First-principles data

* TiN(100) (clean surface), dicarbonyl(methylcyclopentadienyl)(nitrosyl)molybdenum adsorbed on a full inhibitor layer of butanethiol (bound by BuSH → C4H9S* + ½ H2; 5.6 per nm²), 1.78 nm² slab cell, gas phase at 10 Pa: transition-state theory on r2SCAN+rVV10 (remark: not checked against measurements; the reference layer relaxed to a lower form; with estimated vibrations) log10 of the equilibrium fractional coverage by the intact molecule at 250 °C, ignoring reactions -10.7
* amorphous HfO2 with 6.7 OH/nm², reaction [C6H4N3]* + Hf(NMe2)4 → NMe2* + [C6H4N3]Hf(NMe2)3* (Hf(NMe2)4 = tetrakis(dimethylamido)hafnium) at a full inhibitor layer of benzotriazole (bound by benzotriazole + OH* → C6H4N3* + H2O; 4.2 per nm²), 1.19 nm² slab cell, gas phase at 10 Pa: transition-state theory on HSE06-D3(BJ)//r2SCAN+rVV10 (remark: not checked against measurements; from a constrained structure, not a true saddle; one patch of a glass that a learned potential made; with estimated vibrations) log10(k/s⁻¹) from the adsorbed state at 250 °C -18.1
* methylated amorphous SiO2 with 2.8 Si-CH3/nm² and 1.4 OH/nm² (model of SiOCH), reaction Mo(PhEt)2 → Mo(PhEt)* + PhEt (Mo(PhEt)2 = bis(ethylbenzene)molybdenum), 1.45 nm² slab cell, gas phase at 10 Pa: transition-state theory on r2SCAN+rVV10 (remark: not checked against measurements; one patch of a glass that a learned potential made; the slab may have a lower form) Ea for desorption of the gaseous product (Arrhenius, 250 °C) 0.63 eV, log10 of the prefactor of desorption of the gaseous product in s⁻¹ at 250 °C 17.8, log10[k_des(product) (s⁻¹)] at 250 °C 11.7
* bare W(110) slab, reaction HfCl4 → HfCl3* + Cl* at a full inhibitor layer of (dimethylamino)dimethyl(3,3,3-trifluoropropyl)silane (bound by SiMe2(C2H4CF3)(NMe2) → SiC6H13NF3* + CH3*; 1.3 per nm²), 1.48 nm² slab cell, gas phase at 10 Pa: transition-state theory on rev-vdW-DF2//r2SCAN+rVV10 (remark: not checked against measurements; the inhibitors move aside, over an unknown barrier; the product can fall back, so it assumes a further step that takes 1 s; with estimated vibrations) log10 of the net rate per site in s⁻¹ at 150 °C, ignoring competing reactions 0.2, log10 of the net rate per site in s⁻¹ at 250 °C, ignoring competing reactions 0.1, log10 of the net rate per site in s⁻¹ at 350 °C, ignoring competing reactions -1.7
* bare Cu(111) slab, triethylaluminium adsorbed on a full inhibitor layer of aniline (bound by aniline → C6H6N* + ½ H2; 5.4 per nm²), less one molecule per cell,, 1.48 nm² surface unit cell: r2SCAN+rVV10 closest Al···C contact, Al of the molecule to C of an inhibitor 2.58 angstrom, vertical position of the precursor's Al atom relative to the topmost non-hydrogen atom of the unperturbed layer, positive above 1.9 angstrom, adsorbate net charge from Bader analysis -0.01 e
* bare Ru(0001) slab, tetraisopropoxohafnium adsorbed on a full inhibitor layer of (dimethylamino)trimethylsilane (bound by SiMe3(NMe2) → SiC5H14N* + ½ H2; 1.9 per nm²), 1.57 nm² slab cell, gas phase at 10 Pa: transition-state theory on r2SCAN+rVV10 (remark: not checked against measurements; with estimated vibrations) log10 of the equilibrium fractional coverage by the intact molecule at 250 °C, ignoring reactions -8.7